First-principles data

C54-titanium disilicide, +1.2% uniaxial strain along [100] | DFT (LDA) | calculated electronic band gap: 0.0 eV [experiment: unstrained TiSi2 (face-centred orthorhombic, Fddd): band gap = 0 eV (a metal, no gap)]
SrGe2Br6 (space group C2/m) | r2SCAN+rVV10 | mean atomic volume: 32 Å3/atom
CaB2GeO6 (space group R-3) | DFT-PBEsol (remark: without LO-TO splitting) | highest-frequency Γ mode without LO–TO splitting: 1226 cm⁻¹
Ag5BrI4 (space group I4/mmm), +1% biaxial strain in the (110) plane | DFT-r2SCAN | calculated minimum direct energy gap: 2.634 eV